Crystal; Space group; Case; Theory; Remark; Result
InNi2ZrCd; Cmmm, #65; +0.5% uniaxial strain along [001]; MACE-MPA-0 (machine-learned potential); doubtful: it relaxed to a cell whose proportions differ from the given one's by over 8%; volume 17.5 Å³/atom
AgFeF4; Cmmm; -0.5% uniaxial strain along [100]; MACE-MPA-0 (machine-learned potential); -; "energy relative to the unstrained cell 0.132 meV/atom; uniaxial stress, positive in tension -0.553 GPa"
SnPb2I6; P-3m1, #164; -; r2SCAN+rVV10; -; lowest optical phonon at the zone centre (negative if imaginary) 13.22 cm⁻¹
CuNi2Ru2; C2/m, #12; -0.8% biaxial strain in the (100) plane; DFT (PBEsol); -; "density of states within about 0.2 eV of the Fermi level 1.141 states/eV per atom; energy relative to the unstrained cell 1.989 meV/atom; mean in-plane stress, positive in tension -3.358 GPa"
ZrHfS4; C2/m, #12; +1% biaxial strain in the (100) plane; PBE+D3(BJ); -; "longest distance from Hf to its first shell of neighbours 2.546 Å; strain normal to the (100) plane -0.406 %"
Ca4CSeI2; C2/m; -; MACE-MPA-0 (machine-learned potential); -; volume 27.9 Å³/atom
Zn2NiLa; Cmmm, #65; +1.2% uniaxial strain along [010]; MACE-MPA-0 (machine-learned potential); -; volume 20.0 Å³/atom
NiCoFe; I4mm, #107; +1% biaxial strain in the (100) plane; DFT (PBEsol); -; computed band gap 0.00 eV